First-principles data

formula, space group, case, method, CBM effective mass [mₑ]
Ga₃PAs₂, No. 156, -, PBE, 0.03
MgZn2O3, P3m1, at 12 GPa, PBEsol, 0.22